Computed values

* Sr2ZnGa3 in #8: r²SCAN interband part of Im ε(ω) at a photon energy of 0.5 eV 19, interband part of Im ε(ω) at a photon energy of 0.75 eV 19, interband part of Im ε(ω) at a photon energy of 1 eV 19, interband part of Im ε(ω) at a photon energy of 1.25 eV 23, interband part of Im ε(ω) at a photon energy of 1.5 eV 20, interband part of Im ε(ω) at a photon energy of 2 eV 24
* Hf3Au4Ge2 in P-62m: r²SCAN interband part of Im ε(ω) at a photon energy of 3 eV 22, interband part of Im ε(ω) at a photon energy of 5 eV 10